First-principles data

Nb2Pt3 (Immm), (001) surface, 21.2 Å film by r2SCAN+SOC (remark: doubtful: it includes the strain energy of another functional's geometry) → surface energy per unit area 2.6 J/m2
ordered Cd0.2Hg0.2Zn0.6Te(11-20) slab (R3m), 8.8 Å thick film by HSE06 → surface energy per unit area 0.2 J/m2
Ni4Pd(001) slab (C2/m), 15.9 Å thick film by SevenNet-l3i5 (machine-learned potential) → surface energy per unit area 2.4 J/m2
AsPtSb(001) slab (P21/c), 12.5 Å thick film by r2SCAN → surface energy per unit area 0.8 J/m2
O2PdRb2(010) slab (Cmc21), 5.6 Å thick film by WC (remark: doubtful: it includes the strain energy of another functional's geometry) → surface energy per unit area 0.4 J/m2
AgCaLaTe3(010) slab (P21/m), 6.5 Å thick film by SevenNet-l3i5+D3(BJ) (machine-learned potential) → surface energy per unit area 0.9 J/m2
V3W(001) slab (Cmcm), 8.5 Å thick film by PBEsol → surface energy per unit area 2.9 J/m2
In6AsSb5 (Amm2), (010) surface, 8.9 Å film by HSE06 (remark: doubtful: it includes the strain energy of another functional's geometry) → surface energy per unit area 0.4 J/m2
Al4Ir5Mo(101) slab (P4/mmm), 5.7 Å thick film by HSE06 (remark: doubtful: it includes the strain energy of another functional's geometry) → surface energy per unit area 3.0 J/m2
Fe3MnNi3Pt(110) slab (P4mm), 5.5 Å thick film by PBEsol → surface energy per unit area 2.5 J/m2
Mn3Pt(111) slab (Pm-3m), 4.1 Å thick film by HSE06 (remark: doubtful: it includes the strain energy of another functional's geometry) → surface energy per unit area 2.8 J/m2
Ir2AuZn3 (P4/mmm), (110) surface, 8.7 Å film by r2SCAN → surface energy per unit area 1.6 J/m2
BrCl5Rb2Ru(100) slab (I4mm), 7.0 Å thick film by r2SCAN (remark: doubtful: the reference from which the result counts may be unsound) → surface energy per unit area 0.1 J/m2
ordered PbSe0.75Te0.25(001) slab (P21/m), 10.1 Å thick film by r2SCAN → surface energy per unit area 0.3 J/m2
BaAg2GaGe (P4/nmm), (100) surface, 4.5 Å film by r2SCAN+SOC (remark: doubtful: it includes the strain energy of another functional's geometry) → surface energy per unit area 0.7 J/m2
MnRhTe (F-43m), (110) surface, 10.7 Å film by WC (remark: doubtful: it includes the strain energy of another functional's geometry) → surface energy per unit area 1.1 J/m2
Cu2LaMg(10-10) slab (P63/mmc), 11.9 Å thick film by PBEsol → surface energy per unit area 1.3 J/m2
Fe7Zr6(10-11) slab (R-3m), 8.5 Å thick film by PET-OMat-S (machine-learned potential) → surface energy per unit area 2.0 J/m2
LaIrNi2 (R3m), (11-20) surface, 4.2 Å film by HISS+SOC (remark: doubtful: it includes the strain energy of another functional's geometry) → surface energy per unit area 1.7 J/m2
Ba2InPt4Sn(10-10) slab (P-3m1), 4.0 Å thick film by HSE06 (remark: doubtful: it includes the strain energy of another functional's geometry) → surface energy per unit area 1.1 J/m2
SrHF (P4/nmm), (101) surface, 13.3 Å film by PBEsol → surface energy per unit area 0.4 J/m2
AsIrSb(001) slab (P21/c), 8.8 Å thick film by r2SCAN → surface energy per unit area 1.3 J/m2
BaIrNiZn(11-20) slab (R3m), 8.5 Å thick film by r2SCAN+rVV10 → surface energy per unit area 1.4 J/m2
As2Au3La(010) slab (P-1), 14.1 Å thick film by r2SCAN (remark: doubtful: it includes the strain energy of another functional's geometry) → surface energy per unit area 0.4 J/m2
Re3Ru(100) slab (Imm2), 5.5 Å thick film by PBEsol → surface energy per unit area 3.7 J/m2
Mo2NbW(010) slab (Immm), 9.0 Å thick film by r2SCAN → surface energy per unit area 3.0 J/m2
Pd2Te (I4/mmm), (001) surface, 16.5 Å film by r2SCAN+rVV10 → surface energy per unit area 1.5 J/m2
AuAg2In (I-4m2), (100) surface, 4.2 Å film by WC (remark: doubtful: it includes the strain energy of another functional's geometry) → surface energy per unit area 1.1 J/m2
AgHfZr(110) slab (I4mm), 9.0 Å thick film by r2SCAN+SOC (remark: doubtful: it includes the strain energy of another functional's geometry) → surface energy per unit area 1.9 J/m2
Cu2NiSr(11-20) slab (R-3m), 8.2 Å thick film by TM (remark: doubtful: it includes the strain energy of another functional's geometry) → surface energy per unit area 1.4 J/m2
Au4Ag3Sn2 (C2/m), (100) surface, 8.7 Å film by HSE06 (remark: doubtful: it includes the strain energy of another functional's geometry) → surface energy per unit area 0.6 J/m2
V2AuS4 (Imm2), (110) surface, 9.2 Å film by r2SCAN+SOC (remark: doubtful: it includes the strain energy of another functional's geometry) → surface energy per unit area 1.0 J/m2